Within DFT (r2SCAN), a (110) film of V2MoPd (about 11 Å thick, with Zn for the outermost Pd) is found to have a computed bandgap energy of 0.00 eV.
Within DFT (PBEsol), ZnCo2Si in Fm-3m (remark: doubtful: the average over energy may be far from the value at the Fermi level itself, and can even change the other way) is found to have a DOS near EF (about ±0.2 eV) of 0.669 states/eV per atom.
Mo5Ta2Ti in I4/mmm was studied in DFT (PBEsol), where its DOS near EF (about ±0.4 eV) equals 0.780 states/eV per atom.
Within DFT (r2SCAN), the (001) Ga3Co4Hf2 surface in C2/m (7.8 Å thin film) (remark: doubtful: the cells may be in different spin or electronic states, so their differences needn't come from the stated change) is found to have a DOS near EF (about ±0.2 eV) of 0.473 states/eV per atom and a DOS spin polarization near EF of -70.29 %.
Ga3ZnLa in P2_1/m was studied in PET-OMat-S (machine-learned potential), where its formation energy from the elements equals -0.44 eV per atom.
P-site Ge (Ge_P) (site 2 of 2) in B2PSb in R3m (1 out of 18) was studied in hybrid DFT (HSE06), where its computed widest DOS gap near the Fermi level EF equals 0.914 eV and its computed gap between the highest occupied and lowest unoccupied levels equals 0.000 eV.
Within hybrid DFT (HSE06), In3AlCu2Au2Te8 in C2 (remark: doubtful: it includes the strain energy of another functional's geometry) is found to have a mixing energy relative to AuCuIn2Te4 and AuCuAl2Te4 in the I-4 structure of 4.071 meV atom⁻¹.
Within DFT (r2SCAN), the (110) InNiRuZr surface in F-43m (4.5 Å thin film) is found to have a surface formation energy of 1.54 J/m².
Within r2SCAN+rVV10+SOC, the (010) TaSrF7 surface in P2_1/m (7.2 Å thin film) is found to have a surface formation energy of 0.41 J/m².
A neutral vacancy on the Ga sublattice (V_Ga) (next to 3 Ga, 3 Hf and 8 Pd) in Ga2Pd3Hf in P-3m1 (36 atoms per supercell, pure elements as reference) was studied in hybrid DFT (HSE06) (remark: doubtful: it includes the strain energy of another functional's geometry), where its defect formation enthalpy ΔHf equals 1.46 eV.
TiNb2Mo3 in Amm2 was studied in r2SCAN+D3(BJ), where its volume per atom equals 16.2 A^3/atom.
Within hybrid DFT (HSE06), Tl substituting for Cd in Rb2K2CdBi2 in R-3m (1 in 4) is found to have a computed widest DOS gap near the Fermi level EF of 0.509 eV and a computed gap between the highest occupied and lowest unoccupied levels of 0.000 eV.